Simulation summary

Crystal	Symmetry	System	Theory	Remark	¹⁷⁷Hf principal hyperfine coupling constant (smallest in magnitude) [MHz]	Hafnium-177 hyperfine interaction tensor eigenvalue with the middle absolute value [MHz]	¹⁷⁷Hf A-tensor eigenvalue of largest magnitude [MHz]
HfO$_2$	Pca2$_1$, No. 29	$\mathrm{C_{O}}$-$\mathrm{Va_{O}}$ associate, charge +3, spin 1/2, on the O site with 3 Hf at a mean 2.10 Å and the O site with 4 Hf at a mean 2.18 Å, about C1 symmetry, nucleus: Hf with 5 O at 2.05 to 2.13 Å and 1 C at 2.20 Å, 2.2 Å from the atom with the most spin	DFT-HSE06	the electron may be partly the host's own; the isotropic part lacks core polarization	45.3	47.5	67.3
C-type Y$_2$O$_3$	-	$\mathrm{F_{O}}$-$\mathrm{Hf_{Y}}$ associate, charge -2, spin 1, on the Y site with 6 O at a mean 2.28 Å, about C1 symmetry, nucleus: Hf with 5 O at 2.09 to 2.24 Å, part of the defect, 3.72 Å from the atom with the most spin	DFT-HSE06	hardly checked against measurements for such a metal; the isotropic part lacks core polarization	-0.17	-11.5	-13.4
zircon-type HfSiO$_4$	-	$\mathrm{Al_{Si}}$-$\mathrm{F_{O}}$ associate, charge -1, spin 1/2, about Cs symmetry, nucleus: Hf with 7 O at 2.14 to 2.32 Å and 1 F at 2.23 Å, with the most spin	DFT-HSE06	hardly checked against measurements for such a metal; this charge is never the stable one; the orbital term is left out, and may be large; the isotropic part lacks core polarization	-124	-125	-185
HfZrO$_4$	Pc, No. 7	$\mathrm{La_{Zr}}$-$\mathrm{Ta_{Hf}}$ associate, polar orthorhombic phase, Hf and Zr in alternate (001) planes, charge -1, spin 1/2, about C1 symmetry, nucleus: Hf with 7 O at 2.05 to 2.26 Å, 3.83 Å from the atom with the most spin	DFT-HSE06	hardly checked against measurements for such a metal; the isotropic part lacks core polarization	3.15	3.31	4.45
InGaZnO$_4$	P2/m, No. 10	$\mathrm{Hf_{In}}$-$\mathrm{Zn_{Ga}}$ associate, Ga and Zn ordered in rows, charge +1, spin 1/2, on the In site with 6 O at a mean 2.19 Å, about Cs symmetry, nucleus: Hf with 7 O at 2.08 to 2.33 Å, part of the defect, 6.18 Å from the atom with the most spin	DFT-HSE06	the isotropic part lacks core polarization	-0.11	-0.18	-0.18